Simulation summary

- C12H15ClN4O3 [P-1, No. 2]: r2SCAN+rVV10 mean Bader basin volume (C) 9.1 Å³, mean Bader basin volume (H) 4.8 Å³, mean Bader basin volume (O) 16.5 Å³, mean Bader basin volume (N) 14.0 Å³, mean Bader basin volume (Cl) 33.7 Å³